First-principles data

underdense amorphous InGaZnO<sub>4</sub> of density 4.75 g/cm³, O atom (bonded to 1 In, 1 Ga and 2 Zn; 3.06 Å from the defect) at an O vacancy (charge +2; the missing O was bonded to 1 In and 2 Ga; nearest metals In at 2.0 Å, Ga at 2.7 Å, Ga at 3.0 Å, Ga at 3.2 Å and Ga at 3.7 Å) by HSE06 on r2SCAN geometries (remark: such values missed their lab check; a learned potential made the glass; includes a lasting rearrangement of the glass) -> quadrupole coupling C_Q of ¹⁷O 4.39 MHz
amorphous In-Zn oxide (In:Zn = 1:3), O atom (bonded to 2 In and 2 Zn; 2.71 Å from the defect) at an O vacancy (charge 0; the missing O was bonded to 2 In and 2 Zn; nearest metals Zn at 1.6 Å, In at 2.0 Å, Zn at 2.2 Å, In at 2.6 Å and Zn at 2.7 Å) by r²SCAN (remark: such values missed their lab check; a learned potential made the glass; it may ionize in a larger cell) -> quadrupole coupling C_Q of ¹⁷O 3.08 MHz, field-gradient asymmetry η 0.21
amorphous multicomponent oxide with In, Ga and Zn cations in a mole ratio of 1:1:2, O atom (bonded to 1 Ga and 3 Zn; 2.88 Å from the defect) at an O vacancy holding one H (charge -1; as H on metal; the missing O was bonded to 1 In and 2 Zn; nearest metals Zn at 1.9 Å, Zn at 2.3 Å, Zn at 2.9 Å, In at 2.9 Å and Zn at 3.3 Å) by HSE06 on r2SCAN geometries (remark: such values missed their lab check; a learned potential made the glass; it may ionize in a larger cell; metals trap two of the electrons, and in HSE06 such forms are almost never as stable as charge +1; includes a lasting rearrangement of the glass) -> quadrupole coupling C_Q of ¹⁷O -2.63 MHz
amorphous In-Zn oxide (In:Zn = 2:1), O atom (bonded to 2 In and 1 Zn at 1.95 to 2.16 Å), defect-free, quenched sample 1 by HSE06 on r2SCAN geometries (remark: such values missed their lab check; a learned potential made the glass) -> quadrupole coupling C_Q of ¹⁷O 5.17 MHz
amorphous multicomponent oxide with In, Ga and Zn cations in a mole ratio of 2:1:1, O atom (bonded to 2 In and 2 Zn; 3.12 Å from the defect) at interstitial H (charge -1; as H on metal; nearest metals In at 1.8 Å, In at 2.3 Å, Zn at 2.4 Å, Zn at 3.0 Å and Zn at 3.1 Å) by HSE06 on r2SCAN geometries (remark: such values missed their lab check; a learned potential made the glass; usually not the lowest form at this charge) -> quadrupole coupling C_Q of ¹⁷O -3.51 MHz
amorphous In-Ga oxide (In:Ga = 1:1), O atom (bonded to 1 In and 3 Ga; to 1 In and 2 Ga without the defect; 2.91 Å from the defect) at interstitial H (charge -1; as a hydroxyl; nearest metals Ga at 2.5 Å, Ga at 2.5 Å, Ga at 2.5 Å, In at 2.5 Å and Ga at 3.1 Å) by r²SCAN (remark: such values missed their lab check; a learned potential made the glass; metals trap two of the electrons, and in HSE06 such forms are almost never as stable as charge +1; includes a lasting rearrangement of the glass) -> quadrupole coupling C_Q of ¹⁷O -2.03 MHz, field-gradient asymmetry η 0.73
glassy Ga<sub>2</sub>O<sub>3</sub>, O atom (bonded to 3 Ga; 3.31 Å from the defect) (the higher in coupling of 2 such) at an O vacancy holding one H (charge -1; as H on metal; the missing O was bonded to 3 Ga; nearest metals Ga at 1.7 Å, Ga at 1.9 Å, Ga at 2.3 Å, Ga at 3.4 Å and Ga at 3.6 Å) by HSE06 on r2SCAN geometries (remark: such values missed their lab check; a learned potential made the glass; metals trap two of the electrons, and in HSE06 such forms are almost never as stable as charge +1) -> quadrupole coupling C_Q of ¹⁷O 6.45 MHz
amorphous multicomponent oxide with In, Ga and Zn cations in a mole ratio of 2:2:1, O atom (bonded to 2 In and 1 Ga at 1.84 to 2.23 Å), quenched, defect-free, sample ID 8 by LAK on r2SCAN geometries (remark: such values missed their lab check; a learned potential made the glass) -> quadrupole coupling C_Q of ¹⁷O 2.85 MHz